Simulation summary

With r2SCAN, we obtain for a vacancy of O next to a vacancy of O in α-Al2O3 (R-3c) (in its lowest form at each charge) (remark: the supercell may bias an open shell's anisotropy; not checked against measurements) a ∂E^f/∂ε_biax, (001) plane, tensile ε > 0, q = +1, EF = VBM of 95 meV/%, a dE_f/dε for uniaxial stress ∥ [100] (ε > 0 in tension, q = +1, EF = E_VBM, min. over orientations) of 22 meV/% and a maximum strain derivative of the defect formation energy over orientations, uniaxial tension along [100], charge state +1, Fermi level at the VBM of 52 meV/%.
With r2SCAN, we obtain for Au on Mg's site in MgO (Fm-3m) (in its lowest form at each charge) (remark: the supercell may bias an open shell's anisotropy; not checked against measurements) a lowest (most negative or least positive) strain derivative of the formation energy among defect orientations, (001) biaxial tension, q = 0 of -204 meV/%, a maximum dE_f/dε over defect orientations for biaxial tensile strain in the (001) plane, charge state 0 of -46 meV/%, a rate of change of the formation energy with uniaxial-stress tensile strain along [110], q = 0, lowest value over orientations of -97 meV/% and a highest slope of formation energy vs. tensile strain among defect orientations, uniaxial stress along [110], charge 0 of -22 meV/%.
Calculations on Mg_Ga in monoclinic gallium(III) oxide (global-minimum configuration found for each charge state) with HSE06 (remark: the supercell may bias an open shell's anisotropy; not checked against measurements) yield a ∂E^f/∂ε_biax, (001) plane, tensile ε > 0, q = +1, EF = VBM of -151 meV/% and a strain sensitivity of the charged-state formation energy at the VBM, q = +1, uniaxial tensile stress along [100], signed per unit tensile strain of -59 meV/%.
Calculations on Ta_i in β-silicon nitride (global-minimum configuration found for each charge state) with HSE06 (remark: the supercell may bias an open shell's anisotropy; not checked against measurements) yield a dE_f/dε for biaxial strain in the (001) plane, tension positive, q = 0 of 67 meV/% and a strain derivative of the defect formation energy under uniaxial tension along [100], charge state 0 of 19 meV/%.